DFT results

Crystal  Space group  Case  Theory  Average volume per atom [Å^3/atom]
Ir2CoPdSi2  P3m1  -1% biaxial strain in the (0001) plane  PBEsol  12.8
Sr2Sc2O5  P4/mmm  -2.25% biaxial strain in the (100) plane  HSE06  14.1